Calculated properties

Sn₂AsTe (space group R-3m, #166) / r2SCAN+rVV10 / Bader partial charge averaged over Sn sites 0.69 e / Bader partial charge averaged over As sites -0.79 e / Bader partial charge averaged over Te sites -0.60 e
C22H26O6S (space group Amm2) / r2SCAN+rVV10 / Bader partial charge averaged over C sites 0.00 e / Bader partial charge averaged over H sites 0.18 e / Bader partial charge averaged over O sites -1.23 e / Bader partial charge averaged over S sites 2.66 e
BaP₅ (space group P2₁/m, #11) / r2SCAN+rVV10 / Bader partial charge averaged over Ba sites 1.40 e / Bader partial charge averaged over P sites -0.28 e
Pb₄BaTe₅ (space group Immm, #71) / r2SCAN+rVV10 / Bader partial charge averaged over Ba sites 1.37 e / Bader partial charge averaged over Pb sites 0.78 e / Bader partial charge averaged over Te sites -0.90 e
Zn₄Pt₄La₃ (space group Immm, #71) / r2SCAN / Bader partial charge averaged over La sites 1.58 e / Bader partial charge averaged over Pt sites -1.39 e / Bader partial charge averaged over Zn sites 0.20 e
TmTlSe₂ (space group R-3m, #166) / r2SCAN+rVV10 / Bader partial charge averaged over Tl sites 0.58 e / Bader partial charge averaged over Tm sites 1.90 e / Bader partial charge averaged over Se sites -1.24 e
La₆Si₂Te₃Se (space group C2/m, #12) / r2SCAN+rVV10 / Bader partial charge averaged over La sites 1.55 e / Bader partial charge averaged over Si sites -1.93 e / Bader partial charge averaged over Te sites -1.34 e / Bader partial charge averaged over Se sites -1.45 e
NpCsF₄ (space group Pnma, #62) / r2SCAN+U / Bader partial charge averaged over Cs sites 0.91 e / Bader partial charge averaged over Np sites 2.37 e / Bader partial charge averaged over F sites -0.82 e